## Hf2Ti2In in Pmmm, (1,1) superlattice
DFT (PBEsol) results
volume: 19.5 Å³/atom

## CuPtCo2O4 in P2/m, 1 + 1 superlattice
SevenNet-l3i5 (machine-learned potential) results
volume: 10.8 Å³/atom

## Pd3Se in Cmcm
PET-MAD-S 1.6 (machine-learned potential) results
volume: 16.5 Å³/atom

## Co2PtNi3 in Amm2
DFT (PBEsol) results
volume: 11.3 Å³/atom